Within r²SCAN, ThCr2Si2-type Co₂P₂Sr (remark: the magnetic order is undecided) is found to have a largest atomic moment of 0.57 μB, a magnetisation of 0.16 T, a size of the spin polarisation at Fermi level of 29 % and a lead of parallel spins over the best other order of 3 meV per magnetic atom.

Within r²SCAN, the barium rhodium arsenide Ba₃RhAs₃ [Cmme] (remark: the magnetic order is undecided) is found to have a largest atomic moment of 0.17 μB, a magnetisation of 0.02 T and a size of the spin polarisation at Fermi level of 27 %.

intermetallic Ti₅VCrBi [R3m] was studied in r²SCAN, where its largest atomic moment equals 2.12 μB, its magnetisation equals 0.09 T, its size of the spin polarisation at Fermi level equals 27 % and its lead of parallel spins over the best other order equals -44 meV per magnetic atom.

the lanthanum molybdenum oxide La₃MoO₆ [R3̄] was studied in r²SCAN, where its largest atomic moment equals 1.77 μB, its magnetisation equals 0.00 T and its lead of parallel spins over the best other order equals -7 meV per magnetic atom.

Ba2PdMoTe4 [P63/m] was studied in r²SCAN (remark: the magnetic order is undecided), where its largest atomic moment equals 0.05 μB, its magnetisation equals 0.01 T and its size of the spin polarisation at Fermi level equals 52 %.

the iron gallium chromium oxide Fe₂GaCrO₆ [Cm] was studied in r2SCAN+U, where its largest atomic moment equals 3.96 μB, its magnetisation equals 0.32 T and its lead of parallel spins over the best other order equals -144.9 meV per magnetic atom.

intermetallic LaVMn₂ [P4/nmm] was studied in r²SCAN (remark: the magnetic order is undecided), where its largest atomic moment equals 3.91 μB, its magnetisation equals 0.11 T and its size of the spin polarisation at Fermi level equals 26 %.

Within r²SCAN, the aluminum molybdenum oxide Al₂Mo₂O₇ [P1̄] is found to have a largest atomic moment of 0.37 μB, a magnetisation of 0.00 T and a lead of parallel spins over the best other order of -14 meV per magnetic atom.

Within r²SCAN, intermetallic Ta₄Co₈CuAl₃ [Pm3̄m] is found to have a largest atomic moment of 1.25 μB, a magnetisation of 0.00 T, a size of the spin polarisation at Fermi level of 0.00 % and a lead of parallel spins over the best other order of -7 meV per magnetic atom.

intermetallic Ti₂V₅Al [P4/mmm] was studied in r²SCAN, where its largest atomic moment equals 2.06 μB, its magnetisation equals 0.00 T and its size of the spin polarisation at Fermi level equals 0.00 %.

Within r²SCAN, AuO₂PSr₃ [P3m1] (remark: the magnetic order is undecided) is found to have a largest atomic moment of 0.08 μB, a magnetisation of 0.01 T and a size of the spin polarisation at Fermi level of 5 %.

intermetallic Ti₈Mn₁₃Al₃ [C2/m] was studied in r²SCAN, where its largest atomic moment equals 2.80 μB, its magnetisation equals 0.06 T and its size of the spin polarisation at Fermi level equals 2 %.

Cu3ZnFe8O16 [P-4m2] was studied in r2SCAN+U, where its largest atomic moment equals 4.00 μB, its magnetisation equals 1.44 T and its lead of parallel spins over the best other order equals -46 meV per magnetic atom.

the tin niobium telluride Sn₃NbTe₅ [P1̄] was studied in r2SCAN+rVV10, where its largest atomic moment equals 0.17 μB, its magnetisation equals 0.00 T and its size of the spin polarisation at Fermi level equals 0.00 %.

Within r2SCAN+rVV10, Cr₂SSe₂ [P1̄] (remark: the magnetic order is undecided) is found to have a largest atomic moment of 2.73 μB, a magnetisation of 0.00 T and a lead of parallel spins over the best other order of -6 meV per magnetic atom.

Within HSE06, the cesium thallium manganese chloride CsTlMnCl₆ [F4̄3m] is found to have a largest atomic moment of 4.47 μB, a magnetisation of 0.00 T and a lead of parallel spins over the best other order of -30 meV per magnetic atom.